Calculated properties

Calculations on Se<sub>2</sub>Te<sub>7</sub> in P1 with GGA-PBE (remark: doubtful: the cell and its end members may not have kept one structure) yield an alloy formation energy referenced to the P3121 phases of tellurium and selenium of -4.605 meV/atom.